alpha-quartz SiO2, Ir_i center, charge +2, spin 1/2, about C1 symmetry, nucleus: O with 2 Si at 1.61 to 1.62 Å, 3.5 Å from the atom with the most spin by r2SCAN on HSE06 geometries (remark: in a test radical the isotropic part was over 25% off the all-electron value) → isotropic hyperfine interaction with the oxygen-17 nucleus -2.12 MHz, A_dip(¹⁷O) (A∥ = A_iso + 2A_dip) -1.18 MHz
Si, Fe_i–Ga_Si complex, lowest-energy configuration for each charge state by DD-r2SCAN → lowest eigenvalue of the elastic dipole tensor in charge state +1, with the Fermi level at the VBM (positive for lattice expansion) 4.0 eV, median eigenvalue of Pij for q = +1 and EF = Ev (positive = lattice expansion) 5.3 eV, maximum principal elastic dipole, charge +1, EF − E_VBM = 0 (positive for expansion) 6.3 eV
a 6-atom In cluster on Rh(111), lowest heaped or upright form by PBEsol → shortest intracluster In–In distance 3.06 Å, shortest distance to a surface Rh atom 2.59 Å, cluster charge by Bader (QTAIM) partitioning 1.76 e, cluster-projected net spin moment, Hirshfeld scheme 0.0 Bohr magnetons, adhesion energy relative to the free cluster frozen in its supported geometry (positive = bound) 12.82 eV
4H-SiC(0001) with one OH on every top-layer Si atom, ordered monolayer of the aminosilane C6H17NSi (O-H* + R-SiMe2(NMe2) → O-SiMe2R* + HNMe2, R = ethyl), molecular coverage 3.05 nm⁻², 1 per periodic cell by rev-vdW-DF2 (remark: on the hexagonally stacked one of this polytype's two terraces) → mean count of surface attachment bonds 1 per molecule, molecule–substrate bond length d(Si–O) 1.68 Å
Ru(10-10) with 1.1 Br per nm² on its terrace, etch step *RuBr + *Br → RuBr2(g) (the Ru is an adatom, and takes Br from the terrace), 0.92 nm² cell by rev-vdW-DF2//r2SCAN+rVV10 (remark: not checked against measurements; its electronic state is in doubt; r2SCAN+rVV10's magnetism here may be an artefact; the open-shell product is less sure) → reaction energy to the separated products 6.71 eV
Sr5Ti4O13:La,Al (RP structure, 2 La_Sr and 2 Al_Ti per 2 f.u.), energetically most favorable arrangement found, stress-free cell (P-1) by r2SCAN+rVV10 (remark: not checked against measurements; its symmetry isn't settled) → ECoN(La) 11.6, Δr_max(La) from the ideal site 0.00 Å, mean Ti–X distance (X = bonded atom) 1.946 Å, shortest bond distance involving titanium 1.894 Å, ECoN(Ti) 6, Δr_max(Ti) from the ideal site 0.05 Å
amorphous In-Ga-Zn-O (In:Ga:Zn = 4:1:1), O atom (neighbours Zn at 1.97 Å (which has 4 O), In at 2.10 Å (6 O), In at 2.11 Å (6 O), In at 2.39 Å (6 O)), defect-free cell from quench 7, reconstructed into a lower-energy geometry, 1 eV spectral smearing, energy scale anchored to the experimental peak of ZnO by r2SCAN with a full core hole (remark: not checked against measurements; a learned potential made the glass) → cross section at the 1st of 2 maxima in the O K-edge NEXAFS spectrum 1.04 Mb, cross section at the 2nd of 2 maxima in the O K-edge NEXAFS 0.69 Mb
amorphous In-Ga-Zn-O (In:Ga:Zn = 1:4:1), O atom (neighbours Ga at 1.84 Å (which has 4 O), Zn at 2.03 Å (4 O), In at 2.07 Å (5 O)), defect-free, melt-quenched sample 6, broadened by 1 eV, energy scale aligned to the experimental peak of ZnO by r2SCAN with half a core hole (remark: such values missed their lab check; a learned potential made the glass) → O K-edge absorption onset at a cross section of 0.25 Mb 531.68 eV, centroid energy of the O K-edge absorption spectrum between 528 and 548 eV 538.77 eV, energy of the 1st of 3 peaks in the oxygen K-edge X-ray absorption spectrum 533.7 eV, O K-edge photoabsorption peak location (no. 2 of 3) 536.9 eV, oxygen K-edge NEXAFS peak position (3rd peak out of 3) 538.8 eV